Calculated properties

r²SCAN run on luzonite Ga0.75Al0.25As [P-43m, cubic], iron dopant on a gallium site (Fe(Ga)), chemically ordered alloy finished: nearest-neighbour distance dNN of Fe (neighbour: As), charge 0 = 2.43 Å, Fe displacement from the ideal lattice site, charge state 0 = 0.00 Å, nearest-neighbour distance dNN of Fe (neighbour: As), charge -1 = 2.42 Å, Fe displacement from the ideal lattice site, charge state -1 = 0.00 Å